Formula, Space group, Functional, Remark, ΔH_mix relative to SrTiO3 (I4/mcm) and CaTiO3 (I4/mcm) [meV per atom]
ordered Sr0.5Ca0.5TiO3, "I-42m, tetragonal", r2SCAN+D3(BJ)-ATM, doubtful: the cell and its end members may not have kept one structure, 7.923